According to PBEsol, the band of the antisymmetric Si-O stretch of OH bonded to Si (mixed with the bend of OH bonded to Si; one mode per cell) at the reacting site after the step O-H* + SiMe3Cl → O-SiMe3* + HCl on amorphous SiO2 with 4.1 OH/nm² (slab model with a cell area of 1.5 nm²) (remark: one small patch, and a learned potential made the glass; the product may have lower forms) has a mean length of the bonds involved in the stretch of 1.613 Å. At the rev-vdW-DF2 level, the band of the symmetric Si-C stretch of CH3 bonded to Si (one mode per cell) at the reacting site after the step O-H* + SiMe3Cl → O-SiMe3* + HCl on hydroxyl-terminated α-Al2O3(0001) (15.3 μ-OH/nm²) (slab model with a cell area of 1.4 nm²) (remark: the product may have lower forms) shows a mean length of the bonds involved in the stretch of 1.894 Å. According to rev-vdW-DF2, the band of the O-H stretch of OH bonded to Ga (one mode per cell) at the reacting site before the step O-Si(SiCl3)Cl2* + H2O → O-Si(SiCl3)Cl(OH)* + HCl (earlier: Si2Cl6 binds at O-H and loses Cl as HCl; SiCl3 = trichlorosilyl) on amorphous InGaZnO4 with 6.9 OH/nm² (slab model with a cell area of 1.2 nm²) (remark: one small patch, and a learned potential made the glass) has a mean length of the bonds involved in the stretch of 0.974 Å. At the PBEsol level, the band of the C-C stretch of CH2 bonded to C and Si (mixed with the C-C stretch of CH3 bonded to C; rock of CH3 bonded to C; the lower in wavenumber of 2 such; one mode per cell) at the reacting site after the step O-H* + Si(nPr)Cl3 → O-Si(nPr)Cl2* + HCl on hydroxylated monoclinic HfO2(-111), with 2.3 terminal OH and 2.3 bridging OH per nm² (1.3 nm² cell) (remark: the product may have lower forms) shows a mean length of the bonds involved in the stretch of 1.525 Å. At the rev-vdW-DF2 level, the band of the C-C stretch of CH bonded to two C and Ru (mixed with the bend of CH bonded to two C and Ru; the 2nd highest in wavenumber of 5 such; 2 modes per cell) at the reacting site after the step RuCp2 → Ru(C5H5)* + C5H5* on bare ruthenium (0001) substrate (slab model with a cell area of 1.0 nm²) (remark: the product may have lower forms) shows a mean length of the bonds involved in the stretch of 1.460 Å. According to r2SCAN+rVV10, the band of the symmetric C-H stretch of CH3 bonded to O (2 modes per cell) at the reacting site after the step N-H* + Si(nPr)(OMe)3 → N-Si(nPr)(OMe)2* + MeOH on β-Si3N4(0001) with 6.0 NH2 and 6.0 NH per nm² (1.5 nm² cell) (remark: the product may have lower forms) has a mean length of the bonds involved in the stretch of 1.096 Å and a Cartesian interatomic force constant along the bond of 28.9 eV/Å². At the rev-vdW-DF2 level, the band of the antisymmetric C-H stretch of CH3 bonded to N (2 modes per cell) at the reacting site after the step SiMe3(NMe2) → SiMe3* + NMe2* on bare p(2x2) Ge(100) slab with buckled Ge–Ge dimers (slab model with a cell area of 1.3 nm²) (remark: the product may have lower forms) shows a mean length of the bonds involved in the stretch of 1.104 Å. According to rev-vdW-DF2, the band of the Si-O stretch of OH bonded to Si (mixed with the bend of OH bonded to Si; motion of the slab's own bonds; the higher in wavenumber of 2 such; one mode per cell) at the reacting site before the step O-H* + Hf(NMe2)4 → O-Hf(NMe2)3* + HNMe2 on Si0.5Ge0.5(100), with OH on each dimer's Si and H on its Ge, on alternate sides of the row (1.2 nm² cell) (remark: one random arrangement of the alloy) has a mean length of the bonds involved in the stretch of 1.677 Å. At the PBEsol level, the band of the symmetric Si-Cl stretch of Cl bonded to Si (one mode per cell) at the reacting site after the step SiCl2(g) → SiCl2* (at neighbouring atoms of two dimers in one row (bare Ge and bare Ge)) on clean 2×1-reconstructed Si(001) surface (slab model with a cell area of 2.4 nm²) (remark: the product may have lower forms) shows a mean length of the bonds involved in the stretch of 2.074 Å.